Computed values

1. amorphous InGaZnO4 (cooled at 270 K/ps), O atom (bonded to 1 In, 1 Ga and 1 Zn at 1.82 to 2.11 Å), defect-free, quenched sample 6: LAK on r2SCAN geometries (remark: such values missed their lab check; a learned potential made the glass) ¹⁷O quadrupole coupling constant (C_Q) 5.05 MHz